{"compound": "Ti2GaN", "space_group": "P63/mmc", "system": "Mn substituting for Ti, 1 in 16", "method": "DFT (r2SCAN)", "substitution energy E_sub [eV]": 1.92}
{"compound": "HfTiNbN3", "space_group": "P3m1", "system": "(11-20) surface, 9.3 Å film", "method": "DFT (r2SCAN)", "mean nearest-neighbour (NN) spacing [angstrom]": 2.072, "vertical distance between the film's topmost and bottommost nuclei [angstrom]": 7.839, "shortest interatomic distance [angstrom]": 1.965}
{"compound": "MoRh7", "space_group": "Fm-3m", "system": "neutral Mo-on-Rh antisite (next to 2 Mo and 10 Rh), 32-atom cell", "method": "r2SCAN+D3(BJ)-ATM", "density of electronic states g(E) within roughly 0.4 eV on either side of the Fermi level [states/eV per atom]": 1.035}
{"compound": "TaNb2MoC2", "space_group": "P3m1", "system": "N substituting for C (next to 6 Nb), 1 in 8", "method": "DFT (r2SCAN)", "substitution energy E_sub [eV]": -0.98}
{"compound": "RhNi3", "space_group": "Pmmn, #59", "method": "PBEsol+DMFT", "largest local d moment surviving at long times in the paramagnet [Bohr magnetons]": 0.297, "largest instantaneous d-electron local moment [Bohr magnetons]": 1.239, "quasiparticle mass enhancement": 1.843}
{"compound": "Hf2WIrO8(100)", "space_group": "Cmm2, #35", "system": "10.2 Å thin film", "method": "HISS", "remark": "doubtful: the run may have ended in a false, metastable or unconverged electronic or spin state", "density of electronic states g(E) within roughly 0.2 eV on either side of the Fermi level [states/eV per atom]": 0.259}
{"compound": "AsOF", "space_group": "Pna21, #33", "system": "substitutional silicon impurity at the arsenic site, 1 in every 8 substituted", "method": "HSE06+D3", "lattice constant a [angstrom]": 6.222, "cell length b [angstrom]": 7.784, "unit cell dimension c [angstrom]": 4.568, "average nearest-neighbor distance at the 3-coordinate dopant site [angstrom]": 1.626, "relative variation of the volume per atom [%]": 0.646}
{"compound": "TiHf2NbO8", "space_group": "Cmmm, #65", "method": "hybrid DFT (HSE06)", "largest on-site spin moment [Bohr magnetons]": 0.752}